IrRh2Zn (I4/mmm) was studied in r2SCAN, where its theoretical band-gap energy equals 0.0 eV.